Computed values

formula	space group	system	functional	result
PbFAt	P4/nmm	free-standing 2D crystal, 1 monolayer	rev-vdW-DF2	CBM depth below vacuum 4.4 eV
PbGe2F6(010) slab	C2/m	10.4-Å-thick slab	HISS+SOC	calculated band gap 4.8 eV
silver indium selenide	R-3m	Mn_Ag defect, substitution level 1/7	PET-OMat-S (machine-learned potential)	energy of substitution -0.5 eV
Ga7Cu2Y3	C2/m	neutral v_Ga defect (7-fold site), 36-site supercell	r²SCAN	average outward breathing displacement of the defect's nearest neighbours -0.107 Å; largest host-atom relaxation distance 0.172 Å